Computed values

According to LAK, SrCaFe₄As₄ (Cmmm) (remark: doubtful: it includes the strain energy of another functional's geometry) has an energy of mixing ΔE_mix (reference states: SrFe₂As₂ and CaFe₂As₂, both in space group I4/mmm) of 13.07 meV per atom.